First-principles data

When a single In adatom on Cu(100) is calculated with transition-state theory on r2SCAN+rVV10 (remark: this method missed its lab check on barriers; the prefactor is assumed, and may be tenfold off), the exchange frequency per pathway with a surface atom at 25 °C is 0.0011 s⁻¹, the exchange frequency per pathway with a surface atom at 100 °C is 1.3 s⁻¹, the exchange frequency per pathway with a surface atom at 250 °C is 4100 s⁻¹ and the exchange frequency per pathway with a surface atom at 400 °C is 360000 s⁻¹.